r2SCAN ΔSCF predicts that a defect pair of Mg at the Hf position and Zr at the Hf position in m-HfO$_2$ (charge 0, atom: Zr with 7 O at 2.04 to 2.27 Å, part of the defect) (remark: such values missed their lab check, which had only other elements) has a ΔE$_B$(Zr 3d) relative to Zr_Hf (q = 0) of 0.06 eV, a Zr 3d BE shift due to initial-state effects, relative to the Zr-on-Hf defect at q = 0 of 0.08 eV and a final-state component of the Zr 3d CLS (vs. Zr_Hf with q = 0) of -0.02 eV.
PBEsol ΔSCF on r2SCAN+rVV10 geometries gives an N atom (in C2H8NOSn; bonded to H, 2 C and Sn; donating an H bond to O) of the adsorbed product of the step (O)2Sn(NMe2)2* + H2O → (O)2Sn(NMe2)(OH)* + HNMe2 (earlier: Sn(NMe2)4 binds at O-H and loses NMe2 as HNMe2, then the grafted group loses NMe2 as HNMe2 to another O-H) on hydroxylated rutile SnO$_2$(110) with terminal OH groups at 4.7 per nm² and bridging OH groups at 4.7 per nm² (adsorbed at a surface density of 0.78 × 10¹⁴ per cm²) (remark: not checked against measurements; one NMe2 had taken a further hydrogen beforehand, which the equation doesn't show; the product may have lower forms) a N 1s core-level shift (CLS) referenced to N with 2 C and one Sn as bonded neighbors in the isolated Sn(NMe2)4 molecule of 2.04 eV.
DFT-r2SCAN gives Ga-doped polar orthorhombic Hf$_{0.25}$Zr$_{0.75}$O$_2$ (Pca2₁) with Ga on 12.5% of cation sites and charge-compensating vacancies on 3.12% of O sites (fully relaxed, single Zr$_{21}$Hf$_7$Ga$_4$O$_{62}$ SQS) (remark: not checked against measurements; the polar phase is strongly distorted) a lattice parameter a of 5.279 Å, a b-axis lattice constant of 5.039 Å and a lattice constant c of 5.084 Å.
ωB97M-V/SMD//B3LYP-D4 gives the second intermediate formed as aqueous H$_2$O$_2$ oxidizes the In-As bond of In(OH)$_2$(H$_2$O)-AsH$_2$ (cluster model of InAs) (no further explicit waters, etchant at 1 mol/L, multistep oxidation; at this point: with the bond whole and no new group other than water on the metal after the oxidant has split) an In-As Wiberg bond order (bond to the leaving group) of 0.57, an IAO partial charge of the central In of 1.48 e and an IAO partial charge of the leaving arsenic atom of 0.78 e.